Computed values

| Crystal | Symmetry | System | Method | Result |
|---|---|---|---|---|
| SrIn2Se2S2 | Cccm | temperature: 600 K | r2SCAN+rVV10 | lattice thermal conductivity (a) 1.6 W/(m K); lattice thermal conductivity (b) 0.89 W/(m K); lattice thermal conductivity (c) 0.89 W/(m K) |
| Ba3SrN2F2 | Cm | - | r2SCAN | largest longitudinal e 1.92 C/m²; largest longitudinal d 52.9 pC/N; largest shear d 111 pC/N; size of hydrostatic d 4.9 pC/N; largest longitudinal g 119 mV m/N; largest thickness coupling k2 11.8 % |
| In4Se3S | P63mc | at 600 K | r2SCAN+rVV10 | lattice thermal conductivity within one 100 nm grain (a) 3.3 W/(m K); lattice thermal conductivity within one 100 nm grain (b) 3.3 W/(m K); lattice thermal conductivity within one 100 nm grain (c) 0.27 W/(m K) |
| AgAl3As2Te2 | P-4m2 | - | r2SCAN+rVV10 | computed band gap 1.1 eV |